{"compound": "α-germanium telluride", "space_group": "R3m", "system": "substitutional nitrogen on the tellurium site", "method": "HSE06 + a hydrogenic model with r2SCAN's band mass", "remark": "spin-orbit coupling matters here, and is left out; this method missed its lab check", "transition level above valence band (0/-1) [eV]": 0.00, "transition level below conduction band (0/-1) [eV]": 0.72}
{"compound": "NiSi", "space_group": "Pnma", "system": "S migration by the interstitial mechanism, at rest S takes a site of Ni and pushes that atom out, in the slowest direction, along [100]", "method": "r2SCAN+rVV10 + harmonic transition-state theory on rescaled r2SCAN geometries and vibrations", "remark": "not checked against measurements; the small cell strains the saddle, raising its energy; the barrier within one plane is at rougher settings; one saddle of the network is mostly a move of host atoms, with an assumed prefactor; an unconverged hop may be higher; a lower path may have been missed; most of the impurity would be trapped at vacancies, so a measured diffusivity would be lower", "log10 of the diffusivity in m²/s (100 °C)": -28.0, "log10 of the diffusivity in m²/s (400 °C)": -18.5, "log10 of the diffusivity in m²/s (800 °C)": -14.1, "activation energy of diffusion (Arrhenius slope at 400 °C) [eV]": 1.56, "log10 of the diffusion prefactor D0 in m²/s (400 °C)": -6.8}
{"compound": "MoP (molybdenum phosphide)", "space_group": "P-6m2", "system": "freestanding 0.65 nm (11-20) film, 4 monolayers, 300 K, transport along [1-100]", "method": "r²SCAN", "remark": "not checked against measurements", "ballistic conductance per width [G₀/nm]": 2.58, "ballistic conductance per cross-sectional area [×10¹⁵ S/m²]": 0.309, "ratio to the bulk's ballistic conductance per area": 0.521, "ratio to the bulk's conductivity (at the same constant relaxation time)": 0.193}
{"compound": "hydroxylated (-111) surface of monoclinic ZrO2, with 4.5 bridging OH groups per nm²", "system": "reaction C4H9S* + H2 → BuSH + H* at a full inhibitor layer of butanethiol (bound by BuSH + OH* → C4H9S* + H2O; 3.0 per nm²), 1.33 nm² surface unit cell", "method": "r2SCAN+rVV10", "remark": "the reference surface relaxed to a lower form; the surface rearranged as it relaxed", "length of the new H-Zr bond in the product [Å]": 1.99}
{"compound": "aqueous conversion of [SbCl2(OH)(H2O)] (seesaw, singlet) to [SbCl2(OH)(H2O)2] (square pyramidal, singlet)", "system": "stoichiometry completed with H₂O(l)", "method": "LC-ωPBE-D3(BJ)/SMD//B3LYP-D4 with no outer waters", "remark": "not checked against measurements", "standard Gibbs energy change at 25 °C [kJ/mol]": 12.0}
{"compound": "AsEt3 adsorbed on bare Cu(111)", "system": "coverage 0.67 per nm², intact", "method": "rev-vdW-DF2", "shortest bond from adsorbate As to surface Cu [Å]": 2.40}
{"compound": "adsorbed H2S on clean RuAl(110)", "system": "1.00 intact molecules per nm²", "method": "r2SCAN+rVV10", "remark": "at best metastable, as a reacted form is lower in r2SCAN+rVV10", "net Bader charge on the adsorbate [e]": -0.10, "work function change on adsorption [eV]": -0.62}
{"compound": "reaction 10 Al(CH3)2Cl(g) + TiF4(g) + 7/2 H2(g) → TiAl(s) + 4 Al(CH3)2F(g) + 5 Al(CH3)Cl2(g) + 7 CH4(g)", "method": "ωB97M-V with measured sublimation enthalpies and rev-vdW-DF2's formation energy of the solid", "remark": "this method missed its lab check", "reaction enthalpy at 298 K [eV]": -4.79}